formula; symmetry; system; functional; remark; result
amorphous indium gallium oxide with an atomic In:Ga ratio of 2:1; -; "In atom (bonded to 5 O; 3.88 Å from the defect) at an O vacancy (charge +2; the missing O was bonded to 2 In and 1 Ga; nearest metals Ga at 2.0 Å, In at 2.0 Å, In at 2.5 Å, In at 3.4 Å and In at 3.4 Å)"; DFT (r2SCAN); "such values missed their lab check, which had only other elements; a learned potential made the glass"; "¹¹⁵In nuclear quadrupole coupling constant (C_Q) 326 MHz; EFG asymmetry parameter η 0.73"
the aqueous cleavage of the Sn-O bond of Sn(OH)-OSnOH (a cluster model of SnO) by HF; -; 3 further explicit waters, etchant at 1 mol/L, a path on which the metal first binds the new group; ωB97M-V/SMD//B3LYP-D4; "this method missed its lab check; no saddle was found, so a constrained structure stands in for it; includes the metal's uptake of water; the metal may hold too few waters; forms with a further bridge, which can be much lower, were left out"; Eel(TS2, Sn–O cleavage) − Eel(separated reactants) -133.9 kJ/mol
bare Pt(111) surface; -; ordered monolayer of the carboxylic acid C13H23F3O2 (R-COOH → RCOO* + ½ H2, R = 12,12,12-trifluorododecyl), surface density 4.28 molecules per nm², 2 in each cell; optB88-vdW on rev-vdW-DF2 geometries; "not checked against measurements; noisy by about 0.05 eV"; work function of the bare surface 6.00 eV
zinc-blende ZnS; F-43m; Cl on S's site next to a vacancy of S, in its lowest form at each charge; hybrid DFT (HSE06); not checked against measurements; "minimum dE_f/dε over defect orientations for biaxial tensile strain in the (001) plane, q = +1, EF at the VBM 2 meV/%; largest (most positive) strain derivative of the formation energy among defect orientations, (001) biaxial tension, charge state +1, Fermi level at the valence band maximum 40 meV/%; lowest slope of formation energy vs. tensile strain among defect orientations, uniaxial stress along [110], charge +1, Fermi level at the valence band maximum -13 meV/%; max. dE_f/dε over orientations (uniaxial stress ∥ [110], tensile ε > 0, q = +1, EF = E_VBM) 53 meV/%"
zinc-blende gallium phosphide; F-43m; Si_P center, ground-state configuration in each charge state; DD-r²SCAN; not checked against measurements; "relaxation volume of the defect with charge 0 4.2 Å³; biaxial strain coefficient of the formation energy, (001) plane, tensile strain positive, charge state q = 0 -27 meV/%; strain derivative of the defect formation energy for uniaxial stress along [110] (tensile strain positive), charge state 0, minimum over defect orientations -34 meV/%; strain derivative of the defect formation energy for uniaxial stress along [110] (tensile strain positive), charge state 0, maximum over defect orientations 8 meV/%"
alpha-Al2O3; R-3c; interstitial Ta, net spin 2 μB at charge -1 and 1 μB at charge -2, in a metastable form at charge -2; DD-r²SCAN; "one charge is never the lowest (negative U); the spin is unsure; such values missed their lab check"; emission bandwidth at 0 K for hole capture by a center of charge -2 0.67 eV
cubic diamond (carbon); -; Hf_C center, ground-state configuration in each charge state; DD-r²SCAN; -; "(+1/0) donor level above the valence band 0.62 eV; pressure coefficient of the (+1/0) transition level relative to the valence band maximum 1 meV/GPa; pressure coefficient of the depth of the (+1/0) charge transition level below the conduction band edge 5 meV/GPa"
bare Al(111) surface; -; ordered monolayer of the carboxylic acid C11H5F17O2 (R-COOH → RCOO* + ½ H2, R = 1H,1H,2H,2H-perfluorodecyl), surface density 2.42 molecules per nm², 1 in each cell; rev-vdW-DF2; "this kind of calculation missed its lab check; such changes were mostly too negative; a thicker slab binds a little more weakly"; work function difference (coated minus uncoated) -0.71 eV
freestanding Hf0.5Zr0.5O2 membrane with (-111) faces and 5 cation layers, derived from the monoclinic P21/c polymorph; -; Hf and Zr ordered in alternating planes, 4 × (O → NH) per face per 44 Å² surface cell; r²SCAN+rVV10; not checked against measurements; "⟨dM–NH⟩ for surface μ_3-NH 2.26 Å; mean QTAIM charge of surface NH with 3 nearest-neighbour cations -1.25 e; ⟨dM–NH2⟩ for surface μ_2-NH2 2.29 Å; mean QTAIM charge of surface NH2 with 2 nearest-neighbour cations -0.64 e; mean cation–O bond length for 3-coordinate O at the surface 2.11 Å; average q_Bader of surface O bound to 3 cations -1.33 e"
Si(100)-(2×1), with one OH and one H on each dimer, and every OH on the same side of the row; -; "C atom (in CH2O; bonded to 2 H and O, and to Si of the surface) of reacted HCHO (inserted into a surface Si-Si bond), coverage 0.85 per nm²"; r²SCAN on r²SCAN+rVV10 geometries; "the surface is metastable, as it has a lower form; other products may be lower"; "ground-state q_Bader(C) -0.10 e; final-state Bader charge of C, including the core-hole charge -0.78 e; ΔN_Bader of the adsorbate (core-hole state minus ground state, overestimates charge transfer) 0.37"
HBr adsorbed on Si-terminated HfSi(210) (axes b < c < a); -; -; rev-vdW-DF2; this method missed its lab check on binding energies; "free energy of adsorption with harmonic vibrational contributions at 200 °C and 10 Pa 0.46 eV; free energy of adsorption with harmonic vibrational contributions at 300 °C and 10 Pa 0.67 eV; free energy of adsorption with harmonic vibrational contributions at 400 °C and 10 Pa 0.88 eV"
additional nickel atom in the amorphous Ta3N5 matrix; -; cell average, taking the minimum-energy configuration from each cell; DD-PBE0 on r²SCAN geometries; "not checked against measurements; a learned potential made the glass; charge or spin leaves the guest in some cells; an electronic state is unsure"; (+1/0) donor level above the valence band 1.43 eV
amorphous phase of In-Ga-Zn-O with 1:1:2 cation stoichiometry; -; "Zn atom (bonded to 4 O; 3.29 Å from the defect) at interstitial H (charge -1; as a hydroxyl; nearest metals Zn at 2.5 Å, Zn at 2.5 Å, Zn at 2.7 Å, Ga at 2.8 Å and In at 3.1 Å)"; LAK on r²SCAN geometries; "such values missed their lab check; a learned potential made the glass; it may ionize in a larger cell; metals trap two of the electrons, and in HSE06 such forms are almost never as stable as charge +1; includes a lasting rearrangement of the glass; the sign means little, as η is near 1"; electric quadrupole interaction constant C_Q(⁶⁷Zn) -14.1 MHz
Al3N4Y; Cm; Re_Y center, ordered alloy; G₀W₀@r²SCAN + r²SCAN relaxation energies; "spin-orbit coupling matters here, and is left out; less sure for a partly filled d or f shell; a charge may not be stable; an unsure finite-size correction; the carriers may be the host's own; the host's gap may be too narrow; not converged with the cell's size; not checked against measurements"; (+4/+3) transition level above the valence band 0.20 eV
amorphous In2O3 (a-In2O3); -; "In atom (bonded to 5 O; 2.96 Å from the defect) at interstitial H (charge +1; as a hydroxyl; nearest metals In at 2.5 Å, In at 2.6 Å, In at 2.6 Å, In at 3.0 Å and In at 3.4 Å)"; DFT (r2SCAN); "not checked against measurements; a learned potential made the glass; without the cell's charged background, about 0.2 eV higher per unit of positive charge; with the core hole its sign may differ"; "initial-state In 1s core-level shift (CLS) from the mean In binding energy in the defect-free film 0.44 eV; initial-state indium 1s core-electron binding energy minus that of the same atom without the defect 0.18 eV"
N3Nb4; I4/mmm; Pd_i center; PBEsol on r²SCAN geometries; not checked against measurements; heat of solution of Pd from bulk palladium 3.90 eV
the reaction MoI4* + SiI3* → MoI3* + SiI4* on Si-terminated hexagonal MoSi2(10-11); -; -; rev-vdW-DF2; "this method puts whole depositions too far uphill; the surface itself rearranges; an adsorbate has partly split"; ΔEr (each adsorbed species calculated separately) 1.23 eV
O vacancy near the interface of Al2O3/SiO2 on the Si(001) substrate; -; Si(001)/a-SiO2, lower interface (#4), 0.9 Å into the SiO2, bonded to 2 Si; hybrid DFT (HSE06); one site in one model; "total spin magnetization in charge state +1 1 μ_B; shortest distance between Si atoms on opposite sides of the vacancy, charge state +1 4.05 Å; peak single-atom spin from Hirshfeld population analysis, on Si, in the +1 charge state 0.55 μ_B"
the reaction SiHCH3* → SiCH3* + H* on Si/Ti-terminated Ti5Si3(0001); -; -; rev-vdW-DF2; "the program warned about an electronic state; the barrier may be too low, as DFT didn't follow the whole path"; "dTS(Si-H), breaking bond 2.14 Å; magnitude of the TS imaginary frequency with the slab atoms held fixed 220 cm-1; net QTAIM charge on the adsorbate in the transition state -0.91 e; ZPE difference between transition state and initial state -0.06 eV"
polar orthorhombic (Pca21) Hf0.5Zr0.5O2 with Sr on 3.12% of the cation sites and compensating vacancies on 1.56% of the O sites; -; (111) film at +1% biaxial strain, one quasi-random Zr16Hf15SrO63 cell, uniform polarization reversal with the polar and spacer layers swapping roles; DFT (r2SCAN); "the same calculation in r2SCAN+rVV10 missed its lab check; real films switch at far lower fields"; "forward intrinsic coercive field (maximum-slope estimate from the switching path) 10.1 MV/cm; intrinsic Ec from the steepest slope of the path (backward) 10.0 MV/cm"
amorphous In-Zn oxide (In:Zn = 1:5); -; "O atom (bonded to 1 In and 3 Zn; 3.59 Å from the defect) at an O vacancy (charge +2; the missing O was bonded to 4 Zn; nearest metals Zn at 1.9 Å, Zn at 2.2 Å, Zn at 2.5 Å, Zn at 2.5 Å and Zn at 3.3 Å)"; LAK on r²SCAN geometries; "such values missed their lab check; a learned potential made the glass"; ¹⁷O quadrupolar coupling constant C_Q -2.11 MHz
amorphous phase of In-Ga-Zn-O with 2:1:3 cation stoichiometry; -; "Zn atom (bonded to 3 O; 3.95 Å from the defect) at an O vacancy with one H 2.2 Å away (charge -1; as H on metal; the missing O was bonded to 1 Ga and 2 Zn; the metals nearest to the vacant site are In at 1.6 Å, In at 1.8 Å, Ga at 2.5 Å, Zn at 2.6 Å and Zn at 3.2 Å)"; DFT (r2SCAN); "such values missed their lab check; a learned potential made the glass; the structure isn't a minimum in HSE06; metals trap two of the electrons, and in HSE06 such forms are almost never as stable as charge +1; includes a lasting rearrangement of the glass"; "electric quadrupole interaction constant C_Q(⁶⁷Zn) 50.6 MHz; EFG asymmetry parameter η 0.09"
amorphous In-Zn oxide (In:Zn = 1:3); -; "O atom (bonded to 2 In and 2 Zn; 3.31 Å from the defect) at interstitial H (charge -1; as H on metal; nearest metals Zn at 1.6 Å, In at 1.9 Å, Zn at 2.7 Å, Zn at 3.0 Å and Zn at 3.1 Å)"; HSE06 on r²SCAN geometries; "such values missed their lab check; a learned potential made the glass; usually not the lowest form at this charge"; ¹⁷O quadrupolar coupling constant C_Q 2.03 MHz
BN; F-43m; Be on B's site next to O on N's site, charge 0, atom: O with 3 B at 1.60 Å and 1 Be at 1.70 Å, part of the defect; HSE06 ΔSCF on r²SCAN geometries; such values missed their lab check; O 1s core-level binding energy shift relative to substitutional O on the N site in charge state +1 -0.91 eV